DFT (r2SCAN) predicts that Fe2ZnGa3Ge2 [P21/c] has a largest atomic moment of 0.59 μB, a magnetisation of 0.09 T, a size of the spin polarisation at Fermi level of 100 % and a lead of parallel spins over the best other order of 16 meV per magnetic atom.

r²SCAN+rVV10 predicts that the bismuth ruthenium oxide BiRu2O5 [P2/m, no. 10] (remark: the magnetic order is undecided) has a largest atomic moment of 0.86 μB, a magnetisation of 0.05 T, a size of the spin polarisation at Fermi level of 17 % and a lead of parallel spins over the best other order of -4 meV per magnetic atom.

r²SCAN+U gives vanadium dioxide [P42/m, no. 84] a largest atomic moment of 0.82 μB, a magnetisation of 0.39 T and a lead of parallel spins over the best other order of 5 meV per magnetic atom.

r²SCAN+U gives Li2Zn6FeGaO8(CO3)2 [Pc, no. 7] a largest atomic moment of 3.79 μB and a lead of parallel spins over the best other order of -216 meV per magnetic atom.